Formula	Space group	System	Theory	Remark	E_form [eV]
tetragonal MgLa2Pd2	No. 127	neutral helium interstitial, supercell size: 30 atoms, reference: pure elements	SG4	doubtful: it includes the strain energy of another functional's geometry	1.29